Computed values

Compound, Symmetry, System, Theory, Remark, Result
Bi5AsSe3Te3, P3m1, +3% equibiaxial strain in (0001), SevenNet-0+D3(BJ) (machine-learned potential), -, volume 31 Å³ per atom
MgPbSSe, P3m1, -, DFT (PBEsol), -, volume 30 Å³ per atom
TaMoSe4 (tantalum molybdenum selenide), P-6m2, -, PBE+D3(BJ), -, volume 21 Å³ per atom
PtPd2Ni3Si3 (platinum palladium nickel silicide), Pm, +2% equibiaxial strain in (001), DFT (PBE), -, electronic density of states near the Fermi level (within about 0.2 eV) 0.254 states/eV per atom; energy difference ΔE with respect to the unstrained lattice 4.938 meV atom⁻¹; ⟨σ_∥⟩ (tension positive) 2.970 GPa
Nb2CN, Imm2, +3% equibiaxial strain in (010), DFT-LDA, -, electronic density of states near the Fermi level (within about 0.2 eV) 0.553 states/eV per atom; average band velocity magnitude at E_F 3.251 10⁵ m/s
ZrReS3Te, P3m1, -, PBE+D3(BJ), -, electronic density of states near the Fermi level (within about 0.2 eV) 0.883 states/eV per atom
CrNiTe2 (chromium nickel telluride), P-3m1, "+3% strain along [11-20], no Poisson relaxation", SevenNet-0 (machine-learned potential), -, energy difference ΔE with respect to the unstrained lattice 4.925 meV atom⁻¹; tension-positive uniaxial stress 2.540 GPa
KAgNiO2 (potassium silver nickel oxide), Cccm, -, PBE+U, -, formation enthalpy -0.9 eV atom⁻¹
LuNi2B, P6222, -, DFT (PBE), -, cell parameter a 5.005 Å; c-axis length 7.188 Å
Hg2SSe, P3m1, uniaxial strain ε = -1% along [0001], r2SCAN meta-GGA, -, energy difference ΔE with respect to the unstrained lattice 0.543 meV atom⁻¹; tension-positive uniaxial stress -0.598 GPa
In2Te3 (indium telluride), -, ultrathin sheet, DFT (PBE), -, ionization potential (IP) 4.9 eV
Ge2Sc2S2Te3, Cm, -, r2SCAN meta-GGA, -, volume 26 Å³ per atom
α-MgSO4, -, -1% equibiaxial strain in (001), DFT (PBEsol), doubtful, direction-averaged hole mass m_h (harmonic mean) 2.034 mₑ
CdZn5O6 (cadmium zinc oxide), P3m1, +0.5% equibiaxial strain in (0001), DFT-LDA, doubtful: the gap is so narrow that the bands may be crossed or inverted, theoretical direct band gap 0.122 eV
In4Ga4S3Se5, P3m1, -, r2SCAN+D3(BJ), -, direction-averaged hole mass m_h (harmonic mean) 0.302 mₑ
LaFe2TiO6 (lanthanum iron titanium oxide), P3m1, -, LDA+U, -, magnetization M 0.9 Bohr magnetons per atom